First-principles data

According to DFT-r2SCAN, RuAl (Pm-3m) (in shear on (110) along [001], other stresses relaxed) has a shear modulus (at small strain) of 134 GPa.
At the DFT-r2SCAN level, WSi2 (I4/mmm) (C11b structure, in shear on (010) along [100], other stresses relaxed) shows a shear modulus (at small strain) of 219 GPa.
At the DFT-r2SCAN level, hafnia (No. 14) (baddeleyite structure, a < b < c, β = 100°, (011)[100] shear, all other stress components relaxed) shows a shear modulus (at small strain) of 112 GPa.
At the DFT-r2SCAN level, BAs (F-43m) (in shear on (111) along [-1-12], other stresses relaxed) shows a shear modulus (at small strain) of 123 GPa.
At the DFT-r2SCAN level, tungsten (No. 229) (fully relaxed (123)[11-1] shear deformation) shows a shear modulus (at small strain) of 173 GPa.
At the DFT-r2SCAN level, C (Fd-3m) (in shear on (111) along [11-2], other stresses relaxed) shows a shear modulus (at small strain) of 525 GPa.
At the DFT-r2SCAN level, aluminum arsenide (No. 216) (fully relaxed (111)[11-2] shear deformation) shows a shear modulus (at small strain) of 36 GPa.
According to DFT-r2SCAN, purple plague (No. 225) (fluorite phase, (001)[100] shear deformation with the remaining strain components free to relax) has a shear modulus (at small strain) of 55 GPa.
At the DFT-r2SCAN level, zirconium dioxide (No. 137) (tetragonal structure, in shear on (010) along [100], other stresses relaxed) shows a shear modulus (at small strain) of 171 GPa.
At the DFT-r2SCAN level, gallium nitride (No. 186) (B4 structure, fully relaxed (pure) shear in the (11-22)[11-2-3] system) shows a shear modulus (at small strain) of 128 GPa.
According to DFT-r2SCAN, palladium (No. 225) (fully relaxed (111)[11-2] shear deformation) (remark: a lower, probably false magnetic state was set aside) has a shear modulus (at small strain) of 28.4 GPa.
According to DFT-r2SCAN, CaF2 (Fm-3m) (fluorite-type structure, in shear on (001) along [100], other stresses relaxed) has a shear modulus (at small strain) of 35 GPa.
At the DFT-r2SCAN level, Ir (Fm-3m) (in shear on (110) along [1-10], other stresses relaxed) shows a shear modulus (at small strain) of 192 GPa.